Calculated properties

formula, case, method, result
polar Pca2₁ phase of ZrO₂ with 6.25 cat.% Ti, "(111)-oriented film at -3% biaxial strain, single Zr₃₀Ti₂O₆₄ special quasirandom structure", r2SCAN+rVV10, "Q_Bader(Ti), mean 2.35 e; Q_Bader(Zr), mean 2.68 e; Q_Bader(O), mean -1.33 e"
"titanium-doped Hf₀.₅Zr₀.₅O₂, antipolar orthorhombic phase (Pbca), dopant concentration 6.25% of cation sites", "polar-phase (001) in-plane lattice, ε∥ = -1%, this phase in its lowest-energy epitaxial orientation, single quasirandom Hf₁₅Zr₁₅Ti₂O₆₄ supercell", r2SCAN+rVV10, "Q_Bader(Ti), mean 2.36 e; Q_Bader(Hf), mean 2.73 e; Q_Bader(Zr), mean 2.69 e; Q_Bader(O), mean -1.34 e"
polar Pca2₁ phase of HfO₂ with 6.25 cat.% Ti, "(111)-oriented film at -2% biaxial strain, single Hf₃₀Ti₂O₆₄ special quasirandom structure", r2SCAN+rVV10, "Q_Bader(Ti), mean 2.36 e; Q_Bader(Hf), mean 2.72 e; Q_Bader(O), mean -1.35 e"